First-principles data

Crystal & Symmetry & System & Method & Remark & Result \\
\hline
Sr2CaMg3 & P4/mmm, tetragonal & (110)-oriented surface, 11.5 Å thick film & HSEsol & - & mean density of states in a window of roughly ±0.2 eV centred on EF 0.776 states/eV per atom \\
TiV2 & - & (10-10)-oriented film, about 13 Å thick, with tantalum in place of the outermost vanadium & HSEsol & - & mean density of states in a window of roughly ±0.2 eV centred on EF 1.080 states/eV per atom \\
TiCoSi4 & R-3m & (11-20) surface, 7.2 Å film & HSE06 & - & mean density of states in a window of roughly ±0.2 eV centred on EF 0.390 states/eV per atom \\
TiZnGa & - & (11-20)-oriented film, about 8 Å thick, with indium in place of the outermost gallium & HSE06 & - & mean density of states in a window of roughly ±0.2 eV centred on EF 0.387 states/eV per atom \\
Ba4Mg3Ag & P4/mmm, tetragonal & (110)-oriented surface, 11.9 Å thick film & GGA-PBEsol & - & mean density of states in a window of roughly ±0.2 eV centred on EF 1.001 states/eV per atom \\
IrPt & - & (001)-oriented film, thickness: approx. 8 Å & HISS & - & mean density of states in a window of roughly ±0.2 eV centred on EF 0.812 states/eV per atom \\
Ag2Zn2Sn & P4/mbm, tetragonal & (100)-oriented surface, 7.8 Å thick film & HSE06 & doubtful & mean density of states in a window of roughly ±0.2 eV centred on EF 0.282 states/eV per atom \\
AlP3 & R-3m, rhombohedral & - & rev-vdW-DF2 & - & mean density of states in a window of roughly ±0.2 eV centred on EF 0.069 states/eV per atom \\
SnGe8C & R3m, rhombohedral & (11-20)-oriented surface, 7.9 Å thick film & SOGGA & - & mean density of states in a window of roughly ±0.2 eV centred on EF 0.261 states/eV per atom \\
LaCuIrGe2 & I-4m2 & - & LDA & - & mean density of states in a window of roughly ±0.2 eV centred on EF 0.688 states/eV per atom \\
Cu2SnP2 & P-3m1, trigonal & (11-20)-oriented surface, 7.6 Å thick film & HSE06 & - & mean density of states in a window of roughly ±0.2 eV centred on EF 0.389 states/eV per atom \\
Pt7Cu5 & C2/m, monoclinic & (010)-oriented surface, 12.1 Å thick film & r²SCAN & - & mean density of states in a window of roughly ±0.2 eV centred on EF 1.036 states/eV per atom \\
TiPt2Zn2 & C2/m, monoclinic & (110)-oriented surface, 9.8 Å thick film & mBEEF & - & mean density of states in a window of roughly ±0.2 eV centred on EF 0.642 states/eV per atom \\
Au3CuGa2 & Pmmn, orthorhombic & (010)-oriented surface, 10.7 Å thick film & GGA-PBEsol & - & mean density of states in a window of roughly ±0.2 eV centred on EF 0.331 states/eV per atom \\
V5S4 & I4/m, tetragonal & (101)-oriented surface, 11.8 Å thick film & HSE06 & - & mean density of states in a window of roughly ±0.2 eV centred on EF 0.346 states/eV per atom \\
Cu2Sn3 & - & (0001)-oriented film, about 8 Å thick, with nickel in place of the outermost copper & SG4 & doubtful & mean density of states in a window of roughly ±0.2 eV centred on EF 0.629 states/eV per atom \\
MgYAuCu & F-43m, cubic & (110)-oriented surface, 9.5 Å thick film & HSE06 & - & mean density of states in a window of roughly ±0.2 eV centred on EF 0.616 states/eV per atom \\
Nb2PdSi2 & P4/mbm, tetragonal & (100)-oriented surface, 12.8 Å thick film & vdW-DF2 & - & mean density of states in a window of roughly ±0.2 eV centred on EF 0.760 states/eV per atom \\
ScNiC2 & P4/nmm & (100) surface, 5.0 Å film & HSE06 & - & mean density of states in a window of roughly ±0.2 eV centred on EF 0.254 states/eV per atom \\
Sc2MoSi2 & P4/mbm, tetragonal & (100)-oriented surface, 6.7 Å thick film & HSE06 & - & mean density of states in a window of roughly ±0.2 eV centred on EF 0.662 states/eV per atom \\
Pu2Pd2In & P4/mbm, tetragonal & - & r²SCAN & not the ground state & mean density of states in a window of roughly ±0.2 eV centred on EF 1.135 states/eV per atom; spin polarization near the Fermi level 49.87 %; largest local spin magnetic moment μ_spin 5.146 μB \\
U2Ir2Sn & P4/mbm, tetragonal & (100)-oriented surface, 3.8 Å thick film & r²SCAN & - & mean density of states in a window of roughly ±0.2 eV centred on EF 1.054 states/eV per atom; spin polarization near the Fermi level 35.14 %; largest local spin magnetic moment μ_spin 2.276 μB \\
MoNiB2 & P21/m, monoclinic & (010)-oriented surface, 12.1 Å thick film & GGA-PBEsol & - & mean density of states in a window of roughly ±0.2 eV centred on EF 0.390 states/eV per atom \\
WAlO4 & Cmmm, orthorhombic & - & WC & - & mean density of states in a window of roughly ±0.2 eV centred on EF 0.198 states/eV per atom \\
ZrOsAs & P-62m, hexagonal & (10-10)-oriented surface, 11.3 Å thick film & HSE06 & - & mean density of states in a window of roughly ±0.2 eV centred on EF 0.352 states/eV per atom \\
ScHCl & R-3m & - & r²SCAN+D3(BJ) & - & mean density of states in a window of roughly ±0.2 eV centred on EF 0.198 states/eV per atom \\
BaMg2AuAg & I4mm, tetragonal & (100)-oriented surface, 4.5 Å thick film & HSE06 & doubtful & mean density of states in a window of roughly ±0.2 eV centred on EF 0.427 states/eV per atom \\
CoNi5 & P2/m, monoclinic & (001)-oriented surface, 12.0 Å thick film & vdW-DF-cx & - & mean density of states in a window of roughly ±0.2 eV centred on EF 1.433 states/eV per atom; spin polarization near the Fermi level -76.45 %; largest local spin magnetic moment μ_spin 1.708 μB \\
Pd3Ni & P63/mmc & (0001) surface, 8.8 Å film & r²SCAN & doubtful: the cells may be in different spin or electronic states, so their differences needn't come from the stated change & mean density of states in a window of roughly ±0.2 eV centred on EF 1.049 states/eV per atom; spin polarization near the Fermi level -57.34 % \\
Sc2AsSe & R-3m, rhombohedral & (11-20)-oriented surface, 9.5 Å thick film & HISS & - & mean density of states in a window of roughly ±0.2 eV centred on EF 0.365 states/eV per atom \\
Nb4NiInC2 & P-6m2, hexagonal & - & r²SCAN+rVV10 & - & mean density of states in a window of roughly ±0.2 eV centred on EF 0.474 states/eV per atom \\
NiCuAl & Cmcm, orthorhombic & - & EV93 & - & mean density of states in a window of roughly ±0.2 eV centred on EF 0.301 states/eV per atom \\